DFT results

PBE0-D3(BJ)//ωB97X-D3(BJ) gives the gas-phase dissociative ionization e⁻ + IrCp(CO)(OH2) → IrCp(OH2)⁺ + CO + 2 e⁻ (remark: not checked against measurements) a thermochemical threshold E$_{th}$(0 K) of 8.70 eV. ωB97M-V without VV10//ωB97X-D3(BJ) predicts that gaseous MoCl4(NCMe) (name: (acetonitrile)tetrachloromolybdenum) has a μ of 9.40 D. optB88-vdW//rev-vdW-DF2 predicts that the surface reaction AlFI$_2$_ads → AlFI_ads + I_ads on NiAl(110), Al/Ni termination (remark: the same calculation in rev-vdW-DF2 missed its lab check; a bond is so stretched that an adsorbate may be little more than its pieces) has an activation energy (E$_a$) relative to the adsorbed reactant state of 0.10 eV. ωB97M-V//ωB97X-D3(BJ) predicts that dissociative ionization of gaseous SiF(OH)$_3$ to SiF(OH)$_2$⁺ + OH + 2e⁻ by electron impact (remark: not checked against measurements) has a thermochemical threshold E$_{th}$(0 K) of 13.23 eV. RPBE//rev-vdW-DF2 predicts that the reaction Al(CH3)3Cl* + MoOCl3* → Al(CH3)2Cl* + MoO(CH3)Cl3* on Mo(321) (remark: only an estimate, as no saddle converged; further bonds break past the saddle) has an activation barrier with respect to the separately adsorbed reactants of 0.76 eV. HSE06-D3(BJ)//r2SCAN+rVV10 gives the reaction O-H* + Hf(MeCp)2Me(OMe) → O-Hf(MeCp)2Me* + MeOH (Hf(MeCp)2Me(OMe) = methoxo(methyl)bis(methylcyclopentadienyl)hafnium) at a full inhibitor layer of bis(dimethylamino)dimethylsilane (bound by SiMe2(NMe2)2 + H* → SiC4H12N* + C2H7N; 2.1 per nm²) on OH-terminated amorphous SiO$_2$ (4.1 OH nm⁻²) (1.45 nm² surface unit cell) (remark: not checked against measurements; one patch of a glass that a learned potential made; the slab has a lower form) a ΔE‡ relative to the separated reactants of 0.65 eV, an activation energy from the adsorbed state of 1.66 eV, an increase in TS energy caused by the inhibitor, relative to the uninhibited surface, each at its best site of 1.59 eV, a reaction energy before product desorption, relative to the separated reactants of 0.65 eV and a reaction energy to the fully separated products, referenced to the separated reactants of 0.77 eV. r2SCAN ΔSCF on HSE06 geometries gives an N atom (bonded to 3 Si at 1.75 to 1.79 Å; 2.9 Å from the defect's centre; 2.9 Å into the amorphous Si3N4 from the interface) at interstitial H (charge +1; 1.5 Å into the amorphous Si3N4 from the interface) in a stack of Si$_3$N$_4$/Si(001) (remark: atoms' shifts narrowly missed their lab check; one small model of the interface) a N 1s BE shift (reference: mean peak position inside the amorphous Si$_3$N$_4$, defect absent) of 0.81 eV. HSE06 on r2SCAN+rVV10 geometries predicts that wurtzite CuI, 180° domain wall, (31$\bar{4}$0) wall plane (IDB*-type boundary kinked every 3½ cells, advancing by displacement of its kinks, biaxially strained by -3% in the plane normal to the polar axis) (remark: not checked against measurements; small changes of the gap are unreliable) has a computed bandgap (of a single domain, on the supercell's k-mesh) of 2.61 eV, a computed bandgap (with the walls, on the supercell's k-mesh) of 2.54 eV, a VBM energy measured from the VBM of a single domain of -0.04 eV and a change in conduction band minimum from the single-domain value of -0.11 eV. DFT (r2SCAN) gives tetragonal (P42/nmc) HfO$_2$ with Zr on 50% of the cation sites, the dopants occupying adjacent cation planes in turn, normal to the b axis of the polar phase (relaxed lattice, Hf$_{16}$Zr$_{16}$O$_{64}$ simulation cell) (remark: the same calculation in r2SCAN+rVV10 missed its lab check; functionals disagree widely) a direction-averaged clamped-strain static permittivity of 77.6, a lowest principal static dielectric constant at constant strain of 17.4, a middle principal static relative permittivity at fixed strain of 104.5 and a largest principal static dielectric constant at fixed strain of 110.7. ωB97M-V/SMD//B3LYP-D4 gives the aqueous cleavage of the Si-N bond of Si(NHSiH3)(OH)2-NHSiH3 (a cluster model of silicon nitride) by HF with H3O⁺ (3 further explicit waters, etchant at 1 mol/L, its parts already together, associative path) (remark: this method missed its lab check; the change with temperature is unreliable; rough, as its top isn't a saddle; ωB97M-V's Si-N barriers are far below those from measured etch rates) a Gibbs free energy barrier at 80 °C (largest rise from the reactants or any preceding minimum) of 38.4 kJ/mol and a decadic logarithm of the Eyring–Polanyi rate per bond in s⁻¹ at 80 °C with the pre-formed etchant complex at 1 mol dm⁻³ of 7.2. HSE06 ΔSCF on r2SCAN+rVV10 geometries predicts that a Cl atom (bonded to Si of the surface) of reacted GeCl4 (split into Cl3Ge (on Si) and Cl (on Si)) on Si(100)-(2×1), with one H on each dimer atom (coverage 0.85 per nm²) (remark: not checked against measurements; other products may be lower) has a Cl 2p3/2 core-level shift with respect to Ge-bound Cl in gaseous GeCl$_4$ of -2.70 eV. PBEsol on HSE06 geometries gives the Ge-vacancy pair (Ge$_{Ga}$–V$_{Ga}$) in GaN (charge -1, spin 1/2, about Cs symmetry, nucleus: Ge with 4 N at 1.79 to 1.91 Å, part of the defect, 5.12 Å from the atom with the most spin) (remark: the isotropic part lacks core polarization) a ⁷³Ge Fermi contact hyperfine interaction of 0.15 MHz and a ⁷³Ge axial hyperfine parameter b (defined by A∥ = a + 2b) of -0.04 MHz.